formula  symmetry  case  functional  result
Al1 Zn3  I4/mmm  -  LDA  product of resistivity and electron mean free path in the ab plane 5.868 10⁻¹⁶ Ω m²; c-axis resistivity scaling figure of merit (ρ0λ) 5.980 10⁻¹⁶ Ω m²
Ca1 P1 Zr1  P4/nmm  -  PBEsol  product of resistivity and electron mean free path in the ab plane 18.98 10⁻¹⁶ Ω m²; c-axis resistivity scaling figure of merit (ρ0λ) 253.6 10⁻¹⁶ Ω m²; Voigt-Reuss-Hill Poisson ratio ν_VRH 0.253; aggregate compressional wave velocity VP 5.762 km s⁻¹; speed of sound (shear waves, polycrystal) 3.313 km s⁻¹; Debye temperature from elastic wave velocities 394.4 K
Pt  Fm-3m  +1% uniaxial strain along [001]  SCAN  product of resistivity and electron mean free path in the ab plane 3.428 10⁻¹⁶ Ω m²; c-axis resistivity scaling figure of merit (ρ0λ) 3.539 10⁻¹⁶ Ω m²; E_strain 0.644 meV atom⁻¹; longitudinal stress in uniaxial tension (+) or compression (−) 1.231 GPa
Ga1 Ni2 Zn1  P4/mmm  -  r2SCAN  product of resistivity and electron mean free path in the ab plane 7.120 10⁻¹⁶ Ω m²; c-axis resistivity scaling figure of merit (ρ0λ) 7.263 10⁻¹⁶ Ω m²
RuRh2Pt  I-4m2  -  r2SCAN  product of resistivity and electron mean free path in the ab plane 4.307 10⁻¹⁶ Ω m²; c-axis resistivity scaling figure of merit (ρ0λ) 5.414 10⁻¹⁶ Ω m²
Cu2 Ta1  P6/mmm  -  r2SCAN  product of resistivity and electron mean free path in the ab plane 30.46 10⁻¹⁶ Ω m²; c-axis resistivity scaling figure of merit (ρ0λ) 7.371 10⁻¹⁶ Ω m²
Au1 Cu2 Y3  P4/mmm  -  PBEsol  product of resistivity and electron mean free path in the ab plane 11.38 10⁻¹⁶ Ω m²; c-axis resistivity scaling figure of merit (ρ0λ) 15.07 10⁻¹⁶ Ω m²; Voigt-Reuss-Hill Poisson ratio ν_VRH 0.312; aggregate compressional wave velocity VP 4.092 km s⁻¹; speed of sound (shear waves, polycrystal) 2.137 km s⁻¹; Debye temperature from elastic wave velocities 258.4 K
Nb1 Ni1 Rh1  I4mm  on the lattice of NbRhAu  PBEsol  product of resistivity and electron mean free path in the ab plane 12.20 10⁻¹⁶ Ω m²; c-axis resistivity scaling figure of merit (ρ0λ) 21.47 10⁻¹⁶ Ω m²
Au1 Cu1 Hf2  P4/mmm  -  r2SCAN  product of resistivity and electron mean free path in the ab plane 10.88 10⁻¹⁶ Ω m²; c-axis resistivity scaling figure of merit (ρ0λ) 10.27 10⁻¹⁶ Ω m²
Ag1 Cu1 Zn2  P4/mmm  -  r2SCAN  product of resistivity and electron mean free path in the ab plane 7.832 10⁻¹⁶ Ω m²; c-axis resistivity scaling figure of merit (ρ0λ) 9.084 10⁻¹⁶ Ω m²
Pd1 Te1  P4_2/mmc  -  PBEsol  product of resistivity and electron mean free path in the ab plane 51.02 10⁻¹⁶ Ω m²; c-axis resistivity scaling figure of merit (ρ0λ) 39.69 10⁻¹⁶ Ω m²
hcp Ag  -  -  LDA  product of resistivity and electron mean free path in the ab plane 7.823 10⁻¹⁶ Ω m²; c-axis resistivity scaling figure of merit (ρ0λ) 8.453 10⁻¹⁶ Ω m²